Crystal & Symmetry & Functional & Result & experiment \\
\hline
Cd$_3$BeS$_4$ & #215 & PET-MAD-S 1.6 (machine-learned potential) & Voigt–Reuss–Hill shear modulus 24.72 GPa; modulus of elasticity (Hill average) 66.25 GPa; C11 89.78 GPa; C12 58.52 GPa; C44 33.61 GPa; Poisson's ratio (Voigt–Reuss–Hill average) 0.340 & - \\
RbLiCdSe2 & I-4m2 & DFT (PBEsol) & Voigt–Reuss–Hill shear modulus 13.05 GPa; modulus of elasticity (Hill average) 33.22 GPa; C11 57.41 GPa; C12 9.00 GPa; C13 12.74 GPa & - \\
HfZrSnO₆ & I4mm, no. 107 & MACE-MPA-0 (machine-learned potential) & Voigt–Reuss–Hill shear modulus 84.99 GPa; modulus of elasticity (Hill average) 227.7 GPa; C11 355.9 GPa; C12 270.2 GPa; C13 81.04 GPa; C33 551.4 GPa & - \\
CuSiO3 & R3c & DFT (PBEsol) & Voigt–Reuss–Hill shear modulus 84.84 GPa; modulus of elasticity (Hill average) 227.5 GPa; C11 424.9 GPa; C12 217.7 GPa; C13 127.8 GPa; C33 371.9 GPa & - \\
Hg3Mg4S3Te4 & R3m & PET-OMat-S (machine-learned potential) & Voigt–Reuss–Hill shear modulus 13.37 GPa; modulus of elasticity (Hill average) 35.99 GPa; C11 58.66 GPa; C12 28.14 GPa; C13 26.63 GPa; C33 70.41 GPa & - \\
CdCu$_2$SiSe$_2$Te$_2$ & #5 & SevenNet-0 (machine-learned potential) & Voigt–Reuss–Hill shear modulus 11.77 GPa; modulus of elasticity (Hill average) 32.66 GPa; Poisson's ratio (Voigt–Reuss–Hill average) 0.388; polycrystalline longitudinal elastic wave velocity v$_l$ 3.420 km s⁻¹; S-wave velocity of the polycrystalline material 1.465 km s⁻¹; elastic-constant Debye temperature T$_D$ 166.9 K & - \\
NiCo$_4$Pd$_3$ & #6 & MACE-MPA-0 (machine-learned potential) & Voigt–Reuss–Hill shear modulus 75.99 GPa; modulus of elasticity (Hill average) 199.7 GPa; Poisson's ratio (Voigt–Reuss–Hill average) 0.314; polycrystalline longitudinal elastic wave velocity v$_l$ 5.316 km s⁻¹; S-wave velocity of the polycrystalline material 2.768 km s⁻¹; elastic-constant Debye temperature T$_D$ 393.8 K & - \\
Hg₂Zn₆SeSTe₆ & Cm, no. 8 & Stillinger-Weber (force field) & Voigt–Reuss–Hill shear modulus 20.78 GPa; modulus of elasticity (Hill average) 55.30 GPa; Poisson's ratio (Voigt–Reuss–Hill average) 0.331; polycrystalline longitudinal elastic wave velocity v$_l$ 3.634 km s⁻¹; S-wave velocity of the polycrystalline material 1.829 km s⁻¹; elastic-constant Debye temperature T$_D$ 201.3 K & - \\
Ni$_5$Co$_3$Si$_4$ & #156 & SevenNet-l3i5 (machine-learned potential) & Voigt–Reuss–Hill shear modulus 50.93 GPa; modulus of elasticity (Hill average) 142.0 GPa; C11 324.5 GPa; C12 255.6 GPa; C13 135.4 GPa; C33 331.9 GPa & - \\
PtGe$_4$S$_2$Te$_3$ & #8 & SevenNet-l3i5 (machine-learned potential) & Voigt–Reuss–Hill shear modulus 10.33 GPa; modulus of elasticity (Hill average) 28.16 GPa; Poisson's ratio (Voigt–Reuss–Hill average) 0.364; polycrystalline longitudinal elastic wave velocity v$_l$ 2.767 km s⁻¹; S-wave velocity of the polycrystalline material 1.281 km s⁻¹; elastic-constant Debye temperature T$_D$ 147.7 K & - \\
V$_2$LaB$_2$ & #139 & PET-OMat-S (machine-learned potential) & Voigt–Reuss–Hill shear modulus 42.54 GPa; modulus of elasticity (Hill average) 109.3 GPa; C11 129.7 GPa; C12 79.71 GPa; C13 42.77 GPa; C33 169.6 GPa & - \\
VNbCr$_2$O$_8$ & #10 & MACE-MPA-0 (machine-learned potential) & Voigt–Reuss–Hill shear modulus 93.09 GPa; modulus of elasticity (Hill average) 242.6 GPa; Poisson's ratio (Voigt–Reuss–Hill average) 0.303; polycrystalline longitudinal elastic wave velocity v$_l$ 8.276 km s⁻¹; S-wave velocity of the polycrystalline material 4.397 km s⁻¹; elastic-constant Debye temperature T$_D$ 661.8 K & - \\
Sc$_4$Si$_5$Ge$_3$ & #8 & PET-OMat-S (machine-learned potential) & Voigt–Reuss–Hill shear modulus 67.49 GPa; modulus of elasticity (Hill average) 160.8 GPa; Poisson's ratio (Voigt–Reuss–Hill average) 0.191; polycrystalline longitudinal elastic wave velocity v$_l$ 6.438 km s⁻¹; S-wave velocity of the polycrystalline material 3.979 km s⁻¹; elastic-constant Debye temperature T$_D$ 503.5 K & - \\
MnPt5 & Amm2 & PET-OMat-S (machine-learned potential) & Voigt–Reuss–Hill shear modulus 51.38 GPa; modulus of elasticity (Hill average) 140.3 GPa; highest zone-center phonon frequency of the computed cell 190.8 cm^-1; Poisson's ratio (Voigt–Reuss–Hill average) 0.365; polycrystalline longitudinal elastic wave velocity v$_l$ 3.617 km s⁻¹; S-wave velocity of the polycrystalline material 1.667 km s⁻¹ & - \\
CdCu$_2$Y$_2$ & #71 & PET-OMat-S (machine-learned potential) & Voigt–Reuss–Hill shear modulus 26.34 GPa; modulus of elasticity (Hill average) 70.24 GPa; Poisson's ratio (Voigt–Reuss–Hill average) 0.333; polycrystalline longitudinal elastic wave velocity v$_l$ 4.006 km s⁻¹; S-wave velocity of the polycrystalline material 2.005 km s⁻¹; elastic-constant Debye temperature T$_D$ 242.1 K & - \\
Laves phase Bi$_2$Rb & - & MACE-MPA-0 (machine-learned potential) & Voigt–Reuss–Hill shear modulus 9.18 GPa; modulus of elasticity (Hill average) 24.93 GPa; C11 40.67 GPa; C12 23.42 GPa; C44 9.57 GPa; Poisson's ratio (Voigt–Reuss–Hill average) 0.358 & - \\
NbC & #187 & PET-MAD-S 1.6 (machine-learned potential) & Voigt–Reuss–Hill shear modulus 80.54 GPa; modulus of elasticity (Hill average) 216.1 GPa; ΔE relative to the B1 phase 340.4 meV atom⁻¹; Poisson's ratio (Voigt–Reuss–Hill average) 0.342 & NbC (Fm-3m): shear modulus 182 GPa, Young's modulus 580 GPa, Poisson's ratio 0.227 \\
Ni$_3$PdPt$_2$ & #10 & MACE-MPA-0 (machine-learned potential) & Voigt–Reuss–Hill shear modulus 81.70 GPa; modulus of elasticity (Hill average) 216.8 GPa; Poisson's ratio (Voigt–Reuss–Hill average) 0.327; polycrystalline longitudinal elastic wave velocity v$_l$ 4.766 km s⁻¹; S-wave velocity of the polycrystalline material 2.419 km s⁻¹; elastic-constant Debye temperature T$_D$ 340.4 K & - \\
YSeO$_3$F & #2 & SevenNet-l3i5+D3(BJ) (machine-learned potential) & Voigt–Reuss–Hill shear modulus 18.44 GPa; modulus of elasticity (Hill average) 48.47 GPa; Poisson's ratio (Voigt–Reuss–Hill average) 0.314; polycrystalline longitudinal elastic wave velocity v$_l$ 4.190 km s⁻¹; S-wave velocity of the polycrystalline material 2.180 km s⁻¹; elastic-constant Debye temperature T$_D$ 283.8 K & - \\
Ru$_3$Si$_4$ & #12 & SevenNet-l3i5 (machine-learned potential) & Voigt–Reuss–Hill shear modulus 36.49 GPa; modulus of elasticity (Hill average) 101.5 GPa; Poisson's ratio (Voigt–Reuss–Hill average) 0.391; polycrystalline longitudinal elastic wave velocity v$_l$ 5.480 km s⁻¹; S-wave velocity of the polycrystalline material 2.318 km s⁻¹; elastic-constant Debye temperature T$_D$ 319.9 K & - \\
Ni$_3$Pt$_2$CoFe$_2$ & #47 & EAM (force field) & Voigt–Reuss–Hill shear modulus 54.22 GPa; modulus of elasticity (Hill average) 148.4 GPa; Poisson's ratio (Voigt–Reuss–Hill average) 0.369; polycrystalline longitudinal elastic wave velocity v$_l$ 4.457 km s⁻¹; S-wave velocity of the polycrystalline material 2.033 km s⁻¹; elastic-constant Debye temperature T$_D$ 300.9 K & - \\
InGa$_2$P$_2$As & #25 & PET-MAD-S 1.6 (machine-learned potential) & Voigt–Reuss–Hill shear modulus 39.49 GPa; modulus of elasticity (Hill average) 99.31 GPa; Poisson's ratio (Voigt–Reuss–Hill average) 0.257; empirical Vickers hardness estimate 5.963 GPa; polycrystalline longitudinal elastic wave velocity v$_l$ 5.050 km s⁻¹; S-wave velocity of the polycrystalline material 2.887 km s⁻¹ & - \\
GaAl$_3$P$_3$Bi & #160 & DFT (PBEsol) & Voigt–Reuss–Hill shear modulus 37.22 GPa; modulus of elasticity (Hill average) 95.07 GPa; C11 129.0 GPa; C12 45.84 GPa; C13 40.05 GPa & - \\
Ta5Ni & P4/mmm & MACE-MPA-0 (machine-learned potential) & Voigt–Reuss–Hill shear modulus 45.28 GPa; modulus of elasticity (Hill average) 126.5 GPa; C11 263.8 GPa; C12 202.8 GPa; C13 163.8 GPa; C33 257.0 GPa & - \\